Crystal & Space group & Case & Theory & Remark & Result \\
\hline
the gas-phase silylation MoI4 + SiH4 → Mo(SiH3)I3 + HI & - & - & transition-state theory with Eckart tunneling on PBE0-D3(BJ)//ωB97X-D3(BJ) & not checked against measurements & log10 of the bimolecular rate constant in cm³/(molecule·s) at 100 °C (high-pressure limit) -28.3; log10 of the bimolecular rate constant in cm³/(molecule·s) at 200 °C (high-pressure limit) -24.8; log10 of the bimolecular rate constant in cm³/(molecule·s) at 300 °C (high-pressure limit) -22.4; log10 of the bimolecular rate constant in cm³/(molecule·s) at 400 °C (high-pressure limit) -20.8 \\
SiO$_{2}$ layer on the (111) surface of silicon & - & O atom (bonded to 2 Si at 1.62 Å with an angle of 130°; 2.8 Å from the defect's centre; 2.4 Å into the amorphous SiO2 from the interface) at an O vacancy (charge 0; 3.8 Å into the amorphous SiO2 from the interface) in a stack & r²SCAN ΔSCF on HSE06 geometries & atoms' shifts narrowly missed their lab check; one small model of the interface & defect-induced shift in the O 1s binding energy of the same atom 0.08 eV \\
gaseous WCl3Br⁻ & - & quartet, anion of: bromotrichlorotungsten & ωB97X-D3(BJ) & - & W–Cl distance (center to ligand) 2.341 Å; d(W–Br) 2.487 Å; min ∠Br-W-Cl 91 degrees; largest bromine–tungsten–chlorine bond angle 120 degrees; narrowest Cl–W–Cl angle 90 degrees; maximum Cl-W-Cl angle 121 degrees \\
(0001) face of 4H-SiC with each surface silicon capped by a single hydrogen atom & - & band of the rock of CH3 bonded to Si (the 3rd highest in wavenumber of 3 such; one mode per cell) at the reacting site after the step Si-H* + SiMe3(NMe2) → Si-SiMe3* + HNMe2, 1.0 nm² supercell & DFT-PBEsol & the product may have lower forms & harmonic vibrational wavenumber ν̃ 654 1/cm \\
cubic diamond (C) & - & substitutional selenium (Se$_{\mathrm{C}}$), defect charge +2, conc. 1E20 cm-3, temp. 300 K, relaxation-time approx., w/o free-carrier scattering & HSE06 (partly with r²SCAN force constants) + T-matrix and Boltzmann transport & the same calculation in r2SCAN missed its lab check on dopants that give free carriers; from a small supercell, whose images affect the defect strongly & frequency below which phonons carry 50% of the heat 6.3 THz; phonon mean free path (MFP) at which cumulative κ reaches 50% of the total 350 nm \\
ZrTe & P-6m2 & r2SCAN structure & hybrid DFT (HSE06) & its Fermi surface is small, so slight doping could change this greatly & a-axis ρ₀λ figure of merit in the constant-mean-free-path approximation 187 ×10⁻¹⁶ Ω m²; product of bulk resistivity and electron mean free path for current along c, with constant mean free path 130 ×10⁻¹⁶ Ω m²; ρ$_{0λ}$ from the directionally averaged conductivity in the constant-mean-free-path approximation 163 ×10⁻¹⁶ Ω m² \\
the gas-phase dissociative ionization e⁻ + MgClBr → MgCl + Br⁺ + 2 e⁻ & - & - & PBE0-D3(BJ)//ωB97X-D3(BJ) & not checked against measurements & 0 K thermochemical threshold energy 15.76 eV \\
yttrium-doped ZrO$_{2}$ in the polar Pca2_1 phase, Y on 6.25% of cation sites with compensating V_O on 1.56% of O sites & - & on a (111) polar-phase template at 0% epitaxial strain, in its own energetically favored orientation, one Zr$_{30}$Y$_{2}$O$_{63}$ quasirandom configuration & r²SCAN+rVV10 & - & cell volume per cation 34.27 Å^3; in-plane film stress, averaged over the two in-plane directions (tensile > 0) 0.1 GPa \\